Computed values

compound; space group; functional; incompressibility [GPa]; experiment
Ni2Pd3Si3V; Amm2; SevenNet-l3i5 (machine-learned potential); 183; -
CsI; Fm-3m; LDA; 14; CsI (CsCl structure, Pm-3m): bulk modulus = 12.9 GPa (298 K, from single-crystal elastic constants)
AgCu5Sn2; Pmm2; PET-OMat-S (machine-learned potential); 98; -
CuIrLu4Zn2; R-3m; SevenNet-l3i5 (machine-learned potential); 84; -